[hybrid DFT (HSE06)] 2H-WSe2 (P63/mmc), F on Se's site: zero-phonon transition energy for electron capture by the q = +1 defect = 0.78 eV, E_rel (e⁻ capture at q = +1) = 0.52 eV, average vibrational quantum for electron capture by a centre of charge +1 = 19 meV, lower limit of the Huang-Rhys parameter for electron capture at q = +1 = 27.2, classical barrier for electron capture by multiphonon emission at a center of charge +1 = 0.03 eV
[r2SCAN with HSE06 band edges] pirquitasite (silver zinc tin sulfide) (I-4), vacancy on the sulfur sublattice (remark: further charges may be stable): zero-phonon transition energy for electron capture by the q = +2 defect = 0.92 eV, E_rel (e⁻ capture at q = +2) = 0.44 eV, average vibrational quantum for electron capture by a centre of charge +2 = 29 meV, lower limit of the Huang-Rhys parameter for electron capture at q = +2 = 15.2, classical barrier for electron capture by multiphonon emission at a center of charge +2 = 0.13 eV, peak emission energy E_em for electron capture at charge +2 (if radiative) = 0.49 eV
[r2SCAN with HSE06 band edges] Ti(SeO3)2 (P21/c), F on O's site, site 4e at 0.1 0.05 0.75: ZPL energy for hole capture by the 0 charge state = 2.83 eV, relaxation energy for hole capture in charge state 0 = 1.49 eV, average phonon energy for hole capture in charge state 0 = 50 meV, classical NMP hole-capture barrier (initial charge state 0) = 0.30 eV, PL band maximum ħω_max for radiative capture of a VBM hole in charge state 0 = 1.34 eV, PL band width W(300 K) for hole capture by the 0 state = 0.74 eV
[r2SCAN with HSE06 band edges] RbBiCr4O14 (P21/c), interstitial Bi (remark: further charges may be stable): ZPL energy for hole capture by the +1 charge state = 1.88 eV, relaxation energy for hole capture in charge state +1 = 0.72 eV, PL band maximum ħω_max for radiative capture of a VBM hole in charge state +1 = 1.16 eV, PL band width W(300 K) for hole capture by the +1 state = 0.55 eV
[r2SCAN+rVV10 with HSE06 band edges] CaAl2Si2-type BaMg2As2, vacancy on the arsenic sublattice (remark: further charges may be stable): zero-phonon transition energy for electron capture by the q = +2 defect = 1.24 eV, E_rel (e⁻ capture at q = +2) = 0.37 eV, average vibrational quantum for electron capture by a centre of charge +2 = 23 meV, lower limit of the Huang-Rhys parameter for electron capture at q = +2 = 15.6, classical barrier for electron capture by multiphonon emission at a center of charge +2 = 0.52 eV, peak emission energy E_em for electron capture at charge +2 (if radiative) = 0.87 eV
[r2SCAN+rVV10 with HSE06 band edges] C18H15CrNO3 (P-1), vacancy on the hydrogen sublattice, Wyckoff position 2i (0.18, 0.81, 0.85) (remark: further charges may be stable): ZPL energy for hole capture by the -1 charge state = 3.20 eV, relaxation energy for hole capture in charge state -1 = 0.67 eV, average phonon energy for hole capture in charge state -1 = 132 meV, classical NMP hole-capture barrier (initial charge state -1) = 2.41 eV, PL band maximum ħω_max for radiative capture of a VBM hole in charge state -1 = 2.54 eV, PL band width W(300 K) for hole capture by the -1 state = 0.70 eV
[r2SCAN+rVV10 with HSE06 band edges] vanadium pentoxide (C2/m), nickel substitutional on vanadium (remark: further charges may be stable): ZPL energy for hole capture by the +1 charge state = 2.01 eV, relaxation energy for hole capture in charge state +1 = 1.31 eV, average phonon energy for hole capture in charge state +1 = 53 meV, classical NMP hole-capture barrier (initial charge state +1) = 0.09 eV
[r2SCAN with HSE06 band edges] Ba3HfF10 (Cmcm), Ta on Hf's site: ZPL energy for hole capture by the 0 charge state = 5.98 eV, relaxation energy for hole capture in charge state 0 = 1.40 eV, average phonon energy for hole capture in charge state 0 = 56 meV, lower bound to the Huang-Rhys S factor for hole capture at a centre in charge state 0 = 25.2, classical NMP hole-capture barrier (initial charge state 0) = 3.74 eV, PL band maximum ħω_max for radiative capture of a VBM hole in charge state 0 = 4.58 eV